DFT results

N_O in zinc oxide (ZnO) (charge +2, spin 1/2, about Cs symmetry, nucleus: Zn with 4 O at 1.92 to 2.00 Å, 2.68 Å from the atom with the most spin) was studied in DFT-HSE06 (remark: this charge is never the stable one), where its ⁶⁷Zn quadrupolar coupling constant CQ equals 27.2 MHz, its nuclear quadrupole coupling asymmetry η equals 0.12, its Voronoi atomic spin population ρ equals 0.001 electrons, its integrated s spin density inside the atomic PAW sphere equals -0.001 electrons, its atomic p spin population ρp (PAW sphere) equals -0.002 electrons and its d-orbital spin population in the atom's PAW sphere equals 0.004 electrons.